Simulation summary

Ca2IrPd3Sb4 [#115], 121Sb Mössbauer spectrum by DFT-r2SCAN → mean isomer shift δ with respect to InSb 0.53 mm/s
ScCoSb [P-62m], 121Sb Mössbauer spectrum by DFT-r2SCAN → mean isomer shift δ with respect to InSb 2.50 mm/s
C6H18CoHgN4S5Sb2 [#2], 121Sb Mössbauer spectrum by r2SCAN+rVV10 → mean isomer shift δ with respect to InSb -3.91 mm/s
Sr2Cu3AgSb4 [#115], 121Sb Mössbauer spectrum by DFT-r2SCAN → mean isomer shift δ with respect to InSb 0.17 mm/s
NaLi2Sb3S6 [#12], 121Sb Mössbauer spectrum by DFT-r2SCAN → mean isomer shift δ with respect to InSb -8.35 mm/s
MgSb2Se4 [#36], 121Sb Mössbauer spectrum by r2SCAN+rVV10 → mean isomer shift δ with respect to InSb -6.11 mm/s
La2NiRh4Sb3 [#115], 121Sb Mössbauer spectrum by DFT-r2SCAN → mean isomer shift δ with respect to InSb 2.08 mm/s
RhAuSb6 [C2/m], 121Sb Mössbauer spectrum by r2SCAN+rVV10 → mean isomer shift δ with respect to InSb -1.48 mm/s
Ti3Sb2 [Pnma], 121Sb Mössbauer spectrum by DFT-r2SCAN → mean isomer shift δ with respect to InSb 1.72 mm/s
FrSb2Se4 [#2], 121Sb Mössbauer spectrum by r2SCAN+rVV10 → mean isomer shift δ with respect to InSb -4.93 mm/s
Nd2Mn3Sb4S12 [#2], 121Sb Mössbauer spectrum by DFT-r2SCAN → mean isomer shift δ with respect to InSb -6.46 mm/s
AmSb5O12 [#166], 121Sb Mössbauer spectrum by DFT-r2SCAN → mean isomer shift δ with respect to InSb 3.40 mm/s
Au8SnSb6 [#2], 121Sb Mössbauer spectrum by DFT-r2SCAN → mean isomer shift δ with respect to InSb -1.70 mm/s
Ba3Pd2Sb3 [#63], 121Sb Mössbauer spectrum by r2SCAN+rVV10 → mean isomer shift δ with respect to InSb 0.65 mm/s
Zr2Ni2InSb [#6], 121Sb Mössbauer spectrum by DFT-r2SCAN → mean isomer shift δ with respect to InSb 2.63 mm/s
PdAu2Sb4 [#12], 121Sb Mössbauer spectrum by DFT-r2SCAN → mean isomer shift δ with respect to InSb -1.96 mm/s